[LAK on r²SCAN geometries] In-Ga-Zn oxide (amorphous, 1:2:1 metal atomic ratio), O vacancy (charge +1; the missing O was bonded to 2 In and 1 Ga; nearest metals Ga at 1.9 Å, In at 2.2 Å, In at 2.3 Å, Zn at 2.9 Å and In at 3.7 Å) (remark: not checked against measurements; a learned potential made the glass; this form is never the stable one in HSE06): In, Ga and H hyperfine-induced ESR width (SD of the full spectrum about its centre) = 80.0 mT, standard deviation of the full EPR spectrum due to In, Ga and H hyperfine splittings excluding the largest-contributing nucleus = 44.6 mT, spin-density participation ratio normalised to a cell of about 170 atoms = 0.050
[LAK on r²SCAN geometries] amorphous phase of InGaZnO4 (3 K/ps quench), interstitial H (charge 0; as H on metal; nearest metals Zn at 1.8 Å, Zn at 1.9 Å, Ga at 2.5 Å, Zn at 2.8 Å and Ga at 3.2 Å) (remark: not checked against measurements; a learned potential made the glass; the structure isn't a minimum in HSE06; this form is never the stable one in HSE06): In, Ga and H hyperfine-induced ESR width (SD of the full spectrum about its centre) = 15.5 mT, standard deviation of the full EPR spectrum due to In, Ga and H hyperfine splittings excluding the largest-contributing nucleus = 7.3 mT, spin-density participation ratio normalised to a cell of about 170 atoms = 0.041
[HSE06 on r²SCAN geometries] glassy Ga2O3, O vacancy (charge +1; the missing O was bonded to 3 Ga; nearest metals Ga at 1.7 Å, Ga at 2.0 Å, Ga at 2.8 Å, Ga at 3.1 Å and Ga at 3.4 Å) (remark: not checked against measurements; a learned potential made the glass; it may ionize in a larger cell; this form is never the stable one in HSE06): In, Ga and H hyperfine-induced ESR width (SD of the full spectrum about its centre) = 87.8 mT, standard deviation of the full EPR spectrum due to In, Ga and H hyperfine splittings excluding the largest-contributing nucleus = 50.6 mT, spin-density participation ratio normalised to a cell of about 180 atoms = 0.043
[DFT (r2SCAN)] amorphous In-Ga-Zn oxide (In:Ga:Zn = 4:1:1), O vacancy (charge +1; the missing O was bonded to 4 In; nearest metals In at 2.2 Å, In at 2.3 Å, In at 2.5 Å, In at 2.7 Å and Ga at 3.3 Å) (remark: not checked against measurements; a learned potential made the glass; it may ionize in a larger cell; this form is never the stable one in HSE06): In, Ga and H hyperfine-induced ESR width (SD of the full spectrum about its centre) = 192.1 mT, standard deviation of the full EPR spectrum due to In, Ga and H hyperfine splittings excluding the largest-contributing nucleus = 139.2 mT, spin-density participation ratio normalised to a cell of about 170 atoms = 0.106
[LAK on r²SCAN geometries] a-InGaO (In:Ga = 1:5), interstitial H (charge 0; with a neutral H atom or a hole on O) (remark: not checked against measurements; a learned potential made the glass; such forms are almost never the stable ones; most sites aren't minima in HSE06): mean overall electron spin resonance rms line width due to In, Ga and H hyperfine structure across 5 sites = 23.2 mT, second-moment width √M_2 of the whole EPR spectrum from In, Ga and H hyperfine couplings (lowest of 5 sites) = 21.5 mT, largest overall EPR linewidth (standard deviation) from In, Ga and H hyperfine interactions across 5 sites = 24.8 mT, site-to-site scatter (1σ, 5 sites) in the standard deviation of the entire EPR pattern arising from In, Ga and H hyperfine interactions = 1.4 mT
[DFT (r2SCAN)] a-GaZnO (Ga:Zn = 1:1), O vacancy (charge +1; the missing O was bonded to 2 Ga and 2 Zn; nearest metals Ga at 1.8 Å, Ga at 1.8 Å, Zn at 2.3 Å, Zn at 2.4 Å and Zn at 3.5 Å) (remark: not checked against measurements; a learned potential made the glass; this form is never the stable one in HSE06): In, Ga and H hyperfine-induced ESR width (SD of the full spectrum about its centre) = 77.8 mT, standard deviation of the full EPR spectrum due to In, Ga and H hyperfine splittings excluding the largest-contributing nucleus = 9.1 mT, spin-density participation ratio normalised to a cell of about 160 atoms = 0.042
[HSE06 on r²SCAN geometries] amorphous In-Zn oxide (In:Zn = 1:2), interstitial H (charge 0; as H on metal; nearest metals Zn at 1.7 Å, In at 2.0 Å, Zn at 2.3 Å, In at 2.8 Å and In at 2.9 Å) (remark: not checked against measurements; a learned potential made the glass; the structure isn't a minimum in HSE06; this form is never the stable one in HSE06): In, Ga and H hyperfine-induced ESR width (SD of the full spectrum about its centre) = 33.4 mT, standard deviation of the full EPR spectrum due to In, Ga and H hyperfine splittings excluding the largest-contributing nucleus = 13.7 mT, spin-density participation ratio normalised to a cell of about 160 atoms = 0.050
[DFT (r2SCAN)] In-Ga-Zn oxide (amorphous, 1:1:4 metal atomic ratio), O vacancy holding one H (charge 0; as H on metal; the missing O was bonded to 1 Ga and 2 Zn; nearest metals Ga at 1.8 Å, Zn at 1.9 Å, Zn at 2.1 Å, Zn at 3.2 Å and Zn at 3.2 Å) (remark: not checked against measurements; a learned potential made the glass; this form is never the stable one in HSE06): In, Ga and H hyperfine-induced ESR width (SD of the full spectrum about its centre) = 77.0 mT, standard deviation of the full EPR spectrum due to In, Ga and H hyperfine splittings excluding the largest-contributing nucleus = 9.2 mT, spin-density participation ratio normalised to a cell of about 160 atoms = 0.044
[LAK on r²SCAN geometries] In-Ga-Zn oxide (amorphous, 2:1:2 metal atomic ratio), O vacancy holding one H (charge 0; with one electron trapped on metals) (remark: not checked against measurements; a learned potential made the glass; such forms are almost never the stable ones; most sites may ionize in a larger cell): mean overall electron spin resonance rms line width due to In, Ga and H hyperfine structure across 5 sites = 374.1 mT, second-moment width √M_2 of the whole EPR spectrum from In, Ga and H hyperfine couplings (lowest of 5 sites) = 106.0 mT, largest overall EPR linewidth (standard deviation) from In, Ga and H hyperfine interactions across 5 sites = 713.5 mT, site-to-site scatter (1σ, 5 sites) in the standard deviation of the entire EPR pattern arising from In, Ga and H hyperfine interactions = 267.0 mT
[HSE06 on r²SCAN geometries] In-Ga-Zn oxide (amorphous, 1:1:2 metal atomic ratio), O vacancy (charge +1; the missing O was bonded to 3 In and 1 Zn; nearest metals In at 2.0 Å, Zn at 2.0 Å, In at 2.4 Å, In at 2.8 Å and Zn at 3.7 Å) (remark: not checked against measurements; a learned potential made the glass; this form is never the stable one in HSE06): In, Ga and H hyperfine-induced ESR width (SD of the full spectrum about its centre) = 260.2 mT, standard deviation of the full EPR spectrum due to In, Ga and H hyperfine splittings excluding the largest-contributing nucleus = 37.9 mT, spin-density participation ratio normalised to a cell of about 160 atoms = 0.060
[LAK on r²SCAN geometries] a-GaZnO (Ga:Zn = 5:1), O vacancy (charge +1) (remark: not checked against measurements; a learned potential made the glass; such forms are almost never the stable ones; some sites may ionize in a larger cell; some sites aren't minima in HSE06): mean overall electron spin resonance rms line width due to In, Ga and H hyperfine structure across 29 sites = 99.2 mT, second-moment width √M_2 of the whole EPR spectrum from In, Ga and H hyperfine couplings (lowest of 29 sites) = 40.5 mT, largest overall EPR linewidth (standard deviation) from In, Ga and H hyperfine interactions across 29 sites = 176.5 mT, site-to-site scatter (1σ, 29 sites) in the standard deviation of the entire EPR pattern arising from In, Ga and H hyperfine interactions = 38.4 mT
[HSE06 on r²SCAN geometries] a-InGaO (In:Ga = 2:1), O vacancy (charge +1; the missing O was bonded to 4 In; nearest metals In at 2.1 Å, In at 2.2 Å, In at 2.4 Å, In at 2.5 Å and Ga at 3.4 Å) (remark: not checked against measurements; a learned potential made the glass; it may ionize in a larger cell; this form is never the stable one in HSE06): In, Ga and H hyperfine-induced ESR width (SD of the full spectrum about its centre) = 190.4 mT, standard deviation of the full EPR spectrum due to In, Ga and H hyperfine splittings excluding the largest-contributing nucleus = 97.5 mT, spin-density participation ratio normalised to a cell of about 180 atoms = 0.098